[DFT-LDA] monolayer GeS in the SnS structure, at -2% biaxial strain, relaxed from a polar start (remark: not checked against measurements): 2D stress in the armchair direction (tensile positive) = -1.45 N/m, 2D stress σ along the zigzag direction (σ > 0 for tension) = -2.05 N/m